Simulation summary

* ScPtBi [#129]: DFT (r2SCAN) E$_f$ -0.73 eV per atom